Computed values

TASK predicts that a (010)-oriented film of SrWO4 (about 12 Å thick (on the ordered crystal's own axes), with Se for the outermost O) has a calculated energy gap of 1.74 eV.